Calculated properties

Q: What does HSE06 hybrid DFT give for triclinic C12H9NO3S2 (P-1, triclinic)?
A: The calculated band gap is 2.77 eV.

Q: What does HSE06 hybrid DFT give for triclinic Mo2RuSe4 (P1, triclinic)?
A: The calculated band gap is 1.10 eV.
In the lab, Mo2RuSe4 (Chevrel phase, R-3) shows a band gap of 1.3 eV.

Task: estimate the HSE06 hybrid DFT result for C3N (Cmmm).
Answer: calculated band gap 0.00 eV

Q: What does HSE06 hybrid DFT give for tetragonal Ba2BrO3Y (P4/nmm, tetragonal)?
A: The calculated band gap is 4.96 eV.

Q: What does r2SCAN meta-GGA give for monoclinic Ag4InMg (C2/m, monoclinic)?
A: The calculated band gap is 0.00 eV.

Task: estimate the HSE06 hybrid DFT result for trigonal H6Li2O6Pt (P-3, trigonal).
Answer: calculated band gap 4.53 eV

Task: estimate the HSE06 hybrid DFT result for NaBeN (Cmce).
Answer: calculated band gap 2.39 eV

Q: What does HSE06 hybrid DFT give for cubic ordered Hg0.25Cd0.75F2 (Pm-3m, cubic)?
A: The calculated band gap is 4.19 eV.

Q: What does r2SCAN meta-GGA give for YHfPt4Si2 (Amm2)?
A: The calculated band gap is 0.00 eV.

Task: estimate the r2SCAN meta-GGA result for orthorhombic NNa3O4 (Pbca, orthorhombic).
Answer: calculated band gap 4.69 eV

Task: estimate the GW (G0W0 from r2SCAN) result for hexagonal AlSe (P6_3/mmc, hexagonal).
Answer: calculated band gap 2.41 eV

Task: estimate the HSE06 hybrid DFT result for hexagonal As2CoHfY (P6_3mc, hexagonal).
Answer: calculated band gap 0.27 eV